Computed values

[r2SCAN+D4] GeTe (Pmn21): magnetic moment = 0.00 μB per atom
[HSE06+D3] tetragonal AgPbOBr (P4/nmm): magnetic moment = 0.00 μB per atom
[r2SCAN+rVV10] cubic Lu₂MgSe₄ (Fd3̄m): magnetic moment = 0.00 μB per atom
[r2SCAN+rVV10] In2BrCl (Fm-3m): magnetic moment = 0.00 μB per atom
[r2SCAN] monoclinic ordered PtI₁.₅Cl₀.₅ (P2₁): magnetic moment = 0.00 μB per atom
[r2SCAN] orthorhombic silver thiophosphate (Ag₃PS₄) (Pmn2₁): magnetic moment = 0.00 μB per atom
[r2SCAN] tetragonal KNaCaH₄ (P4/nmm): magnetic moment = 0.00 μB per atom
[r2SCAN] double perovskite Ba2MgWO6 (Fm-3m): magnetic moment = 0.00 μB per atom
[PBE] tetragonal CsYRu₄As₄ (P4/mmm): magnetic moment = 0.00 μB per atom
[PBE] orthorhombic SrCe₄Rh₅ (Cmcm): magnetic moment = 0.00 μB per atom
[r2SCAN+rVV10] cubic RuTeS (P2₁3): magnetic moment = 0.00 μB per atom
[r2SCAN+rVV10] La2NiSb (Pnma): magnetic moment = 0.00 μB per atom
[r2SCAN+rVV10] Ac4Rh3P (Pm-3m): magnetic moment = 0.00 μB per atom
[r2SCAN] defect chalcopyrite zinc aluminum selenide: magnetic moment = 0.00 μB per atom
[r2SCAN+rVV10] orthorhombic GdIBrCl (Cmc2₁) (remark: the magnetic order is undecided): magnetic moment = 1.75 μB per atom
[r2SCAN] rhombohedral ThPt₆B₂ (R3̄m): magnetic moment = 0.00 μB per atom
[PBE] Ti4N5 (C2/m): magnetic moment = 0.00 μB per atom
[r2SCAN+rVV10] hexagonal CePH (P6₃/mmc): magnetic moment = 0.00 μB per atom
[r2SCAN] orthorhombic NaVO₂(OH)₂ (P2₁2₁2₁): magnetic moment = 0.00 μB per atom
[vdW-DF3-opt2] SnGe2S6 (Ccce): magnetic moment = 0.00 μB per atom
[r2SCAN] hexagonal Pd₂BiTe (P6̄m2): magnetic moment = 0.00 μB per atom
[r2SCAN+rVV10] orthorhombic ZrPdAu (Fdd2): magnetic moment = 0.00 μB per atom
[r2SCAN] cubic SrRu₃C (Pm3̄m): magnetic moment = 0.00 μB per atom
[r2SCAN] cubic perovskite KCaH₃: magnetic moment = 0.00 μB per atom